{"formula": "ZrVC2", "sg": "P4/mmm", "case": "(110) surface, 8.9 Å film", "xc": "DFT (PBE)", "remark": "doubtful: it includes the strain energy of another functional's geometry", "γ_surf [J m-2]": 0.91}
{"formula": "rock-salt RbBr", "sg": "Fm-3m", "case": "neutral Li interstitial, 32-atom cell", "xc": "optB88-vdW", "remark": "doubtful: the moment doesn't fit the electron count, so bands are partly filled on this k-mesh", "cell spin magnetic moment [Bohr magnetons]": 0.565, "maximum atom-resolved spin moment [Bohr magnetons]": 0.028}
{"formula": "(11-20) ferroelectric lithium tantalate surface", "sg": "R3c, #161", "case": "5.2 Å thick", "xc": "r2SCAN meta-GGA", "VBM depth below vacuum [eV]": 6.59}
{"formula": "BiAgPCl", "sg": "R3m, #160", "xc": "PBEsol+D3", "remark": "without LO-TO splitting", "maximum zone-center phonon frequency (no LO-TO splitting) [1/cm]": 295}
{"formula": "MoSiC2", "sg": "P3m1, #156", "case": "P atom occupying a C lattice site (next to 4 Mo), on 1 of 16 sublattice sites", "xc": "revPBE", "remark": "doubtful: it includes the strain energy of another functional's geometry", "energy of substitution [eV]": -0.10}
{"formula": "(001) B1 lead(II) telluride surface", "case": "16.1 Å thick", "observed": "bulk PbTe (rocksalt, Fm-3m): smallest direct gap = 0.32 eV (300 K, direct)", "xc": "DFT (PBEsol)", "computed smallest direct gap [eV]": 0.748}
{"formula": "Hf2SnZrBa4O12", "sg": "I4/mmm, #139", "xc": "DFT (PBE)", "theoretical density [g cm⁻³]": 7.305, "nearest-neighbor distance averaged over all atoms [Å]": 2.272, "unit-cell parameter a [Å]": 5.946, "lattice parameter c [Å]": 16.82, "mean separation ⟨d⟩ between zirconium and its 6 closest neighbors [Å]": 2.110, "mean separation ⟨d⟩ between tin and its 6 closest neighbors [Å]": 2.101}
{"formula": "ordered Ga0.5Al0.5P", "sg": "R3m, #160", "case": "neutral vacancy on the Ga sublattice, simulation box of 28 atoms", "xc": "DFT (PBEsol)", "avg. 1NN radial relaxation around the defect (+ outward, − inward) [Å]": -0.003, "largest displacement of a host atom [Å]": 0.539}